DFT results

| compound | space group | functional | rms Fermi velocity [10⁵ m/s] |
|---|---|---|---|
| LuNi2B | P6222 | DFT-r2SCAN | 2.58 |